At the DFT (r2SCAN) level, monoclinic Pa<sub>8</sub>HfS<sub>17</sub> in #12 shows a net spin moment of 0.4 μB per atom.
At the r2SCAN+rVV10 level, monoclinic MnFe<sub>2</sub>Te<sub>3</sub> in #11 shows a net spin moment of 0.0 μB per atom.
At the DFT (r2SCAN) level, tetragonal FeNiIr<sub>6</sub> in #123 shows a net spin moment of 0.3 μB per atom.
According to DFT (r2SCAN), tetragonal Mn<sub>4</sub>Pd<sub>5</sub>Pt<sub>4</sub> in #87 has a net spin moment of 0.0 μB per atom.
According to DFT (r2SCAN), BaIrO2 in Cmcm has a net spin moment of 0.0 μB per atom.
According to DFT (r2SCAN), orthorhombic GdRu<sub>2</sub>B<sub>2</sub> in #70 has a net spin moment of 1.4 μB per atom.
According to DFT (r2SCAN), tetragonal VPd<sub>7</sub> in #139 has a net spin moment of 0.0 μB per atom.
At the DFT (r2SCAN) level, rhombohedral Bi<sub>3</sub>Cu<sub>2</sub>Sb<sub>3</sub>O<sub>14</sub> in #166 shows a net spin moment of 0.1 μB per atom.
At the r2SCAN+rVV10 level, orthorhombic LiUPuS<sub>4</sub> in #74 shows a net spin moment of 0.3 μB per atom.
According to r2SCAN+rVV10, K2AgEuCl6 in R-3m has a net spin moment of 0.6 μB per atom.
According to r2SCAN+U, monoclinic Rb<sub>3</sub>Tl<sub>2</sub>PuO<sub>6</sub> in #12 has a net spin moment of 0.0 μB per atom.
According to DFT (r2SCAN), Eckstrom–Adcock carbide (Fe<sub>7</sub>C<sub>3</sub>) in #186 has a net spin moment of 1.5 μB per atom.
According to DFT (r2SCAN), tetragonal Sc<sub>2</sub>CrIr<sub>5</sub>B<sub>2</sub> in #127 has a net spin moment of 0.0 μB per atom.
At the DFT (r2SCAN) level, tetragonal Ca<sub>5</sub>Ga<sub>2</sub>Sb in #140 shows a net spin moment of 0.2 μB per atom.
According to DFT (r2SCAN), hexagonal LaMn<sub>2</sub>Rh<sub>3</sub> in #191 has a net spin moment of 0.0 μB per atom.
According to DFT (r2SCAN), SrLa5Zn6 in Cmmm has a net spin moment of 0.1 μB per atom.